Computed values

compound & symmetry & system & theory & remark & ionization potential [eV] \\
\hline
ZrSHBr & R3m & sheet, 4 layers & HSE06+D3(BJ) & doubtful & 7.30 \\